Computed values

Compound & Symmetry & System & Functional & Remark & Result \\
\hline
Au3GeS4 & Pmn21 & - & DFT-PBEsol & - & formation enthalpy -0.03 eV per atom \\
C$_{4}$H$_{3}$FeO$_{4}$P & No. 9 & - & M06-2X & - & calculated lowest direct bandgap 7.513 eV \\
KAgO$_{2}$ & No. 47 & -2% biaxial strain in the (001) plane & SCAN & - & CBM effective mass 0.75 m0 \\
TiW$_{2}$Mn & No. 129 & +2.4% biaxial strain in the (001) plane & DFT-r2SCAN & - & optical reflectivity at a wavelength of 589 nm 56.98 %; 589 nm refractive index 4.047; 193 nm refractive index 1.166; absorption index k at 193 nm 2.988 \\
BaLi$_{4}$Sb$_{2}$ & No. 166 & +2.25% shear strain between [0001] and [11-20] & DFT-r2SCAN & - & median photon energy of the optical transitions 3.707 eV; E$_{strain}$ 0.735 meV/atom; shear stress τ 0.468 GPa \\
PbHg$_{2}$ZnTe$_{4}$ & No. 160 & - & DFT (LDA) & - & volume 34.6 Å³ per atom \\
Ta$_{5}$Pd & No. 123 & - & RPA@r²SCAN & - & formation enthalpy -0.08 eV per atom \\
Ba2CdIn7 & P-4m2 & - & MS0 & - & calculated energy gap 0.00 eV \\
Cs$_{2}$NaIrCl$_{6}$ & No. 225 & on the lattice of Cs2AgIrCl6 & DFT-HSE06 & - & calculated lowest direct bandgap 3.133 eV; orientationally averaged effective hole mass (harmonic average) 2.816 m0 \\
Sc$_{2}$Pt$_{2}$Ge$_{3}$ & No. 63 & - & r²SCAN+rVV10 & doubtful: it includes the strain energy of another functional's geometry & formation enthalpy -0.85 eV per atom \\
VSnS$_{2}$Se$_{2}$ & No. 164 & - & DFT-HSE06 & - & total magnetic moment per atom 0.17 μB per atom \\
Pr$_{2}$HfN$_{2}$S$_{2}$ & No. 139 & - & DFT-r2SCAN & - & maximum site-projected spin moment 1.862 μB \\